formula & space group & theory & result \\
\hline
Ag9InAl2 & P4/mmm & r²SCAN & Ag 4d PDOS at EF (states/eV/Ag atom) 0.051; In 5s PDOS at EF (states/eV/In atom) 0.095; In 5p PDOS at EF (states/eV/In atom) 0.57; Al 3p PDOS at EF (states/eV/Al atom) 0.61 \\
Ga₅AuCa₆ & Cmmm & r²SCAN & DOS(EF) (with SOC) 0.49 per eV per atom \\